When La2Pd4Sn3Sb (No. 115) is calculated with r²SCAN, the DOS(E_F) is 0.58 per eV per atom.